Calculated properties

wurtzite ZnO (#186), Ag_{Zn}, charge 0, spin 1/2, about C3v symmetry, nucleus: Zn with 4 O at 1.95 to 1.98 Å, 3.23 Å from the atom with the most spin, mean of 3 alike by DD-PBE0 on HSE06 geometries (remark: the isotropic part lacks core polarization) => isotropic hyperfine coupling constant of ⁶⁷Zn -2.97 MHz, Zn-67 anisotropic HFCC A_dip (A∥ = A_iso + 2A_dip) 0.59 MHz